Calculated properties

1. [PtCl2(OH)(H2O)]⁻ dissolved in water, square planar, singlet: B3LYP-D4/C-PCM with no outer waters shortest bond length from Pt to Cl 2.343 Å, longest bond length from Pt to Cl 2.352 Å, bond length from Pt to hydroxide 1.990 Å, bond length from Pt to water 2.123 Å